Computed values

With SevenNet-0 (machine-learned potential), we obtain for Ta₂Cr (space group #139) (remark: doubtful: it relaxed to a cell whose proportions differ from the given one's by over 8%) a Voigt–Reuss–Hill shear modulus of 24.86 GPa, a VRH-averaged elastic modulus E of 71.76 GPa, a single-crystal elastic constant C11 of 277.4 GPa, a single-crystal elastic constant C12 of 163.4 GPa, a single-crystal elastic constant C13 of 197.3 GPa and a single-crystal elastic constant C33 of 226.2 GPa.
With PET-OMAD-S (machine-learned potential), we obtain for V₂InN (space group #160) a Voigt–Reuss–Hill shear modulus of 74.64 GPa, a VRH-averaged elastic modulus E of 190.2 GPa, a single-crystal elastic constant C11 of 229.5 GPa, a single-crystal elastic constant C12 of 60.04 GPa, a single-crystal elastic constant C13 of 110.4 GPa and a single-crystal elastic constant C33 of 259.6 GPa.
Calculations on Cd5MgSe4Te2 (space group P3m1) with SOGGA yield a Voigt–Reuss–Hill shear modulus of 13.72 GPa, a VRH-averaged elastic modulus E of 37.56 GPa, a single-crystal elastic constant C11 of 67.54 GPa, a single-crystal elastic constant C12 of 40.79 GPa and a single-crystal elastic constant C13 of 35.30 GPa.
With SOGGA, we obtain for ordered Mg₀.₅Cd₀.₅Se (space group #122) a Voigt–Reuss–Hill shear modulus of 14.40 GPa, a VRH-averaged elastic modulus E of 39.46 GPa, a single-crystal elastic constant C11 of 60.94 GPa, a single-crystal elastic constant C12 of 45.09 GPa and a single-crystal elastic constant C13 of 45.32 GPa.
Calculations on MgScZr (space group I4mm) with MACE-MPA-0 (machine-learned potential) yield a Voigt–Reuss–Hill shear modulus of 34.72 GPa, a VRH-averaged elastic modulus E of 87.24 GPa, a single-crystal elastic constant C11 of 125.7 GPa, a single-crystal elastic constant C12 of 13.05 GPa, a single-crystal elastic constant C13 of 49.09 GPa and a single-crystal elastic constant C33 of 68.56 GPa.
Calculations on Y3LuTe2SeS (space group Pm) with MACE-MPA-0 (machine-learned potential) yield a Voigt–Reuss–Hill shear modulus of 35.52 GPa, a VRH-averaged elastic modulus E of 90.72 GPa, a Poisson's ratio (Hill) of 0.277, a polycrystalline longitudinal elastic wave velocity v_l of 4.191 km/s, an aggregate shear-wave velocity V_S of 2.328 km/s and a Debye temperature from elastic wave velocities of 262.0 K.
Calculations on ZrSe (space group #194) with PET-OMat-S (machine-learned potential) yield a Voigt–Reuss–Hill shear modulus of 85.77 GPa, a VRH-averaged elastic modulus E of 208.6 GPa, a single-crystal elastic constant C11 of 203.2 GPa, a single-crystal elastic constant C12 of 75.06 GPa, a single-crystal elastic constant C13 of 74.36 GPa and a single-crystal elastic constant C33 of 251.8 GPa.
With PET-OMat-S (machine-learned potential), we obtain for CrIr₃ (space group #221) a Voigt–Reuss–Hill shear modulus of 203.5 GPa, a VRH-averaged elastic modulus E of 501.1 GPa, a single-crystal elastic constant C11 of 503.3 GPa, a single-crystal elastic constant C12 of 214.2 GPa, a single-crystal elastic constant C44 of 255.9 GPa and a Poisson's ratio (Hill) of 0.231.